Calculations on the (EtCp)Ir(CHD)/O₃ thermal ALD process for Ir on Ir(111) (doses: 10 Pa for 2 s then 100 Pa for 10 s, with 5 s purges, chd: 1,3-cyclohexadiene) with a mean-field microkinetic model on r2SCAN+rVV10//rev-vdW-DF2 (worse than guessing on published processes) (remark: this model missed its lab check; the model has no sink for the precursor's carbon, so any that stays limits growth; saturation is unsure, as dense layers rebuild the surface) yield a lowest temperature of the ALD window (scanned from 50 to 400 °C) of 300 °C.
Calculations on Ru thermal ALD on Ru(0001) with RuF₅ as the precursor and CH₃OH as the co-reactant (doses: 10 Pa for 2 s then 100 Pa for 10 s, with 5 s purges) with a mean-field microkinetic model on r2SCAN+rVV10//rev-vdW-DF2 (worse than guessing on published processes) (remark: this model missed its lab check; near this end, may be a numerical spike; near this end, the outcome rests on a by-product's vapour pressure, which is very unsure) yield a lowest temperature of the ALD window (scanned from 50 to 400 °C) of 200 °C.
With a mean-field microkinetic model on r2SCAN+rVV10//rev-vdW-DF2 (worse than guessing on published processes), we obtain for thermal RhSi ALD (first pulse: RhCl₃, second pulse: SiH₂Cl₂, substrate: Si-terminated RhSi(011), prototype: MnP, axes: b < a < c) (doses: 10 Pa for 2 s then 100 Pa for 10 s, with 5 s purges) (remark: this model missed its lab check; growth from the precursor alone may be false; some by-products' volatility is assumed; saturation is unsure, as dense layers rebuild the surface; a dose's limit may be the assumed depth at some temperatures) a lowest temperature of the ALD window (scanned from 50 to 400 °C) of 200 °C and a highest temperature of the ALD window (scanned from 50 to 400 °C) of 225 °C.
Calculations on thermal ALD of Rh on Rh(211) from RhCp(CO)2, then N2H4 (doses: 10 Pa for 2 s then 100 Pa for 10 s, with 5 s purges) with a mean-field microkinetic model on optB88-vdW//rev-vdW-DF2 (worse than guessing on published processes) (remark: this model missed its lab check; every site acts as a step edge in the model; the precursor already loosens a ligand as it lands; the model has no sink for the precursor's carbon, so any that stays limits growth) yield a lowest temperature of the ALD window (scanned from 50 to 400 °C) of 350 °C.